First-principles data

Compound & Space group & Case & Method & Result \\
\hline
Hf$_{12}$In$_{3}$Ga & P4/mmm, #123 & - & DFT-PBEsol & density of states within about 0.4 eV of the Fermi energy 0.796 states/eV per atom \\
Ti$_{3}$Ru$_{2}$Cu & P4/mmm, #123 & substitutional Au on the Cu site ($\mathrm{Au_{Cu}}$), on 1 of 4 sublattice sites & DFT-PBEsol & density of states within about 0.4 eV of the Fermi energy 0.667 states/eV per atom \\
Heusler TiCu$_{2}$In & - & - & MS0 & density of states within about 0.4 eV of the Fermi energy 0.432 states/eV per atom \\
Y$_{10}$FeNiTe$_{8}$ & P4/m, #83 & - & DFT-PBEsol & density of states within about 0.4 eV of the Fermi energy 0.688 states/eV per atom; highest Gamma-point phonon wavenumber of the calculated cell 191.6 cm-1 \\
MAX-phase V$_{2}$GaC & - & - & DFT (LDA) & density of states within about 0.4 eV of the Fermi energy 0.578 states/eV per atom \\
MnNi$_{5}$P & P4/mmm, #123 & neutral Ni on the P site ($\mathrm{Ni_{P}}$), 28-atom host supercell & DFT-HSE06 & density of states within about 0.4 eV of the Fermi energy 0.299 states/eV per atom; spin polarization P close to the Fermi level -12.39 %; total spin magnetic moment of the cell 26.27 μ_B; max. atomic spin moment m$_{s}$ 4.046 μ_B \\
Ru$_{2}$CoAl$_{3}$ & Fmmm, #69 & substitutional Ga on the Al site ($\mathrm{Ga_{Al}}$) (next to 2 Co and 6 Ru), on 1 of 12 sublattice sites & DFT-PBEsol & density of states within about 0.4 eV of the Fermi energy 0.690 states/eV per atom \\
GeSi$_{7}$ & R$\bar{3}$m, #166 & substitutional N on the Ge site ($\mathrm{N_{Ge}}$), in-plane biaxial strain of +0.8%, (0001) orientation (pseudocubic {111}), 1-in-4 substitution & SCAN+rVV10 & density of states within about 0.4 eV of the Fermi energy 0.420 states/eV per atom \\
Ta$_{6}$Nb$_{2}$CN$_{3}$ & P2/m, #10 & substitutional Mo on the Nb site ($\mathrm{Mo_{Nb}}$), on 1 of 4 sublattice sites & DFT-r2SCAN & density of states within about 0.4 eV of the Fermi energy 0.401 states/eV per atom \\
Pd$_{2}$SbTe$_{3}$ & P$\bar{3}$, #147 & - & MS-PBEl & density of states within about 0.4 eV of the Fermi energy 0.461 states/eV per atom \\
Ga$_{3}$Al$_{2}$P$_{3}$Sb$_{2}$ & R3m, #160 & substitutional Se on the Sb site ($\mathrm{Se_{Sb}}$) (next to 4 Ga), on 1 of 8 sublattice sites & DFT-HSE06 & density of states within about 0.4 eV of the Fermi energy 0.146 states/eV per atom \\
LaRhPdSbAs & P4/nmm, #129 & - & r2SCAN+SOC & density of states within about 0.4 eV of the Fermi energy 0.411 states/eV per atom \\